Simulation summary

Si₂H₆ on the mixed silicon/titanium-terminated Ti₅Si₃ (0001) surface / rev-vdW-DF2 (remark: the program warned about an electronic state) / minimum adsorbate–surface Si–Ti distance 2.60 Å / minimum adsorbate–surface H–Ti distance 1.86 Å / longest Si–H bond in the adsorbed species 1.66 Å / length of the Si–Si bond in the adsorbed state 2.35 Å